First-principles data

greenockite (CdS), (112̄0) face, 4.1 Å slab
functional: HSE06@PBE
calculated smallest direct gap: 3.278 eV
measured: bulk CdS (P63mc): band gap 2.45 eV (298 K)

Li₃Al₂GaS₆ (space group C2, No. 5)
functional: GW (G₀W₀@PBE)
calculated E_gap: 3.48 eV